PBEsol predicts that CsCl-type NiIn has a calculated band gap of 0.00 eV.

PBEsol gives cubic Fe2AlGe (space group #225) a net magnetization of 0.06 μB per atom.